Calculations on W replacing Al (W(Al)) (site 2 of 2) in D022 Al3V (6.67% W) with HSE yield a density of states within about 0.4 eV of the Fermi level of 0.313 states/eV per atom. Calculations on Sc3Zn2In [P4/mmm] with mBEEF yield a density of states within about 0.4 eV of the Fermi level of 0.687 states/eV per atom. With HSE, we obtain for As2Ni3Sb2 [#14] a density of states within about 0.4 eV of the Fermi level of 0.363 states/eV per atom. With HISS, we obtain for AlAu2InPd2Ti2 [#115] a density of states within about 0.4 eV of the Fermi level of 0.401 states/eV per atom. Calculations on a neutral vacant Zr site (Va(Zr)) (site 1 of 3) in C7Hf2Zr5 [#166] (42-atom cell) with HSEsol yield a density of states within about 0.4 eV of the Fermi level of 0.221 states/eV per atom. Calculations on HfTi7C4N4 [R3m] with r²SCAN yield a density of states within about 0.4 eV of the Fermi level of 0.283 states/eV per atom. Calculations on PdPt11Te6 [#1] (far pair) with HSE yield a density of states within about 0.4 eV of the Fermi level of 0.369 states/eV per atom. With r²SCAN+rVV10, we obtain for Mo5WGe6Si6 [Amm2] a density of states within about 0.4 eV of the Fermi level of 0.137 states/eV per atom and an energy of mixing from WGeSi and MoGeSi in the Fmm2 structure of -0.880 meV/atom.